{"compound": "fcc Co(111) surface", "system": "15.9 Å thin film", "method": "RPBE", "remark": "doubtful", "density of states N(E) averaged over approximately EF ± 0.2 eV [states/eV per atom]": 2.417}
{"compound": "C16 Zr2Fe(101) surface", "system": "8.3 Å thin film", "method": "LDA", "density of states N(E) averaged over approximately EF ± 0.2 eV [states/eV per atom]": 1.282}
{"compound": "Al1 Ga1 Sb2(010) surface", "space_group": "Cm", "system": "11.0 Å thin film", "method": "r2SCAN", "density of states N(E) averaged over approximately EF ± 0.2 eV [states/eV per atom]": 0.347}
{"compound": "ZnSiP2", "space_group": "R3m", "method": "PBE", "density of states N(E) averaged over approximately EF ± 0.2 eV [states/eV per atom]": 0.133}
{"compound": "N1 Zr2(001) surface", "space_group": "P42/mnm", "system": "6.6 Å thin film", "method": "PBEsol", "density of states N(E) averaged over approximately EF ± 0.2 eV [states/eV per atom]": 0.928}
{"compound": "Mo2ReS6", "space_group": "Cm", "method": "PBE+D3(BJ)", "density of states N(E) averaged over approximately EF ± 0.2 eV [states/eV per atom]": 0.486}
{"compound": "TaAg", "space_group": "P4/nmm", "system": "(001) surface, 18.1 Å film", "method": "r2SCAN+rVV10", "density of states N(E) averaged over approximately EF ± 0.2 eV [states/eV per atom]": 0.950}
{"compound": "B2 RuSi(110) surface", "system": "4.1 Å thin film", "method": "PBEsol", "density of states N(E) averaged over approximately EF ± 0.2 eV [states/eV per atom]": 0.806}
{"compound": "Co1 Ge1", "system": "(100)-cut slab, slab thickness of about 11 Å", "method": "PBEsol", "density of states N(E) averaged over approximately EF ± 0.2 eV [states/eV per atom]": 0.717}
{"compound": "Ge2 Hf1 Si2 Ti1(110) surface", "space_group": "F222", "system": "4.3 Å thin film", "method": "PBE", "density of states N(E) averaged over approximately EF ± 0.2 eV [states/eV per atom]": 0.454}
{"compound": "La2 Ni1 S4(100) surface", "space_group": "I4/mmm", "system": "11.7 Å thin film", "method": "PW91", "density of states N(E) averaged over approximately EF ± 0.2 eV [states/eV per atom]": 0.581, "electron spin polarization in an energy window around EF [%]": -46.36, "maximum local spin moment [μB]": 0.808}
{"compound": "Ge2 Hf3", "space_group": "P4/mbm", "method": "rVV10", "density of states N(E) averaged over approximately EF ± 0.2 eV [states/eV per atom]": 0.671}
{"compound": "FeB-type TiSi", "space_group": "Pnma", "method": "PBEsol", "density of states N(E) averaged over approximately EF ± 0.2 eV [states/eV per atom]": 0.311}
{"compound": "Ag1 W2(001) surface", "space_group": "Fmmm", "system": "20.8 Å thin film", "method": "r2SCAN+rVV10", "density of states N(E) averaged over approximately EF ± 0.2 eV [states/eV per atom]": 0.702}
{"compound": "LiYAlSi2", "space_group": "Imm2", "system": "(100) surface, 4.0 Å film", "method": "PBEsol", "density of states N(E) averaged over approximately EF ± 0.2 eV [states/eV per atom]": 0.560}
{"compound": "D023 HfAl3(100) surface", "system": "7.9 Å thin film", "method": "r2SCAN", "density of states N(E) averaged over approximately EF ± 0.2 eV [states/eV per atom]": 0.463}